{"compound": "amorphous Si3N4 with 4.3 NH2 and 4.3 NH per nm²", "system": "reaction N-H* + AlEt3 → N-AlEt2* + C2H6 (AlEt3 = triethylaluminium), 1.16 nm² cell", "method": "r²SCAN+rVV10", "remark": "its edge-sharing tetrahedra may be unusually reactive; one patch of a glass that a learned potential made; the slab has a lower form", "length of the new Al-N bond in the product [angstrom]": 1.78}
{"compound": "AlN(10-10) with NH2 on every surface Al and H on every surface N, one per atom", "system": "reaction N-AlMeCl* + NH3 → N-AlCl(NH2)* + CH4 (co-reactant's ligand exchange; following N-H* + AlMe2Cl → N-AlMeCl* + CH4; the grafted Al is bonded to one N and one NH2 of the surface), 0.93 nm² cell", "method": "r²SCAN+rVV10", "Al-N bond length of the newly formed bond in the product [angstrom]": 2.18, "H-N bond length of the newly formed bond in the product [angstrom]": 1.01}
{"compound": "amorphous Al2O3 film surface with an areal OH density of 7.2/nm²", "system": "reaction OH* + benzotriazole → C6H4N3* + H2O, 1.11 nm² cell", "method": "r²SCAN+rVV10", "remark": "one patch of a glass that a learned potential made; other bonds change too; the slab has a lower form", "length of the new Al-N bond in the product [angstrom]": 2.13}